DFT results

With DFT (PBEsol), we obtain for a (010) slab of monoclinic KO3Cl (8.4 Å thick film) an E_vac − E_CBM of 1.60 eV.
Calculations on Mg2GeO2Se2 [Cm] with DFT (PBEsol) yield a lattice parameter along the a axis of 10.84 Å, a lattice constant b of 9.210 Å, a lattice constant c of 5.604 Å, a density of 3.696 g/cc, a mean nearest-neighbour (NN) spacing of 2.001 Å and a lattice parameter β (conventional cell) of 91.80 degrees.